First-principles data

TPSSh predicts that Tl2GeSe3 (P-1) (biaxially strained by +1.5% in the (001) plane) has a calculated band gap of 1.79 eV. In experiments on unstrained Tl2GeSe3 (triclinic, P-1), the band gap is 1.7 eV.

DFT (LDA) gives Sn3HfS3Se5 (P3m1) (biaxially strained by +2% in the (0001) plane) a calculated band gap of 0.37 eV.

DFT-HSE06 gives AgCu6Ge (P-6m2) a calculated band gap of 0.00 eV.

DFT-HSE06 predicts that Zr2Mo2CrC5 (R3m) (uniaxial strain ε = -1% along [0001]) has a calculated band gap of 0.00 eV.